DFT results

With LAK on r2SCAN geometries, we obtain for a Zn atom (with a share of the trapped electrons; neighbours O at 1.92, 1.98 and 2.34 Å; nearest metal Zn at 2.51 Å; 1.62 Å from the defect) at an O vacancy (charge 0; the missing O was bonded to 2 In and 2 Zn; nearest metals Zn at 1.5 Å, Zn at 1.6 Å, In at 2.3 Å, In at 2.6 Å and Zn at 2.9 Å) in amorphous In-Zn mixed oxide with a molar In-to-Zn ratio of 1:2 (remark: such values missed their lab check; a learned potential made the glass) a ⁶⁷Zn quadrupole coupling constant (C_Q) of 33.6 MHz and an asymmetry η_Q of the quadrupole coupling tensor of 0.38.
With PBEsol on HSE06 geometries, we obtain for In on Ge's site next to N on Ge's site in diamond-cubic Ge (Fd-3m) (at the measured lattice, charge -1, spin 1/2, about C3v symmetry, nucleus: Ge with 4 Ge at 2.45 to 2.46 Å, 9.72 Å from the atom with the most spin, mean of 3 alike) (remark: the cell is far too small for this state; sensitive to the k-mesh) an integrated spin magnetization in the atom's Voronoi volume of 0.005 electrons.